Calculations on LaSi2SrZn2 (P-3m1) with SG4 yield an energy of formation of -0.6 eV/atom.
Calculations on GaO2SbSe (P4mm) with HSE06 hybrid DFT yield a volume of 16 Å³/atom.